Calculated properties

crystal, case, method, remark, internuclear distance of the sulfur-carbon bond [angstrom], S(adsorbate)-C(surface) bond distance [angstrom], vertical distance above the highest heavy atom of the adsorbate-free surface [angstrom]
"bare diamond(100), with symmetric dimers (2×1)", "S atom (in C2H5S; bonded to C, and to C of the surface) of reacted EtSH (split into C2H5S (on C) and H (on C)), coverage 0.99 per nm²", r²SCAN+rVV10, other products may be lower, 1.81, 1.82, 1.7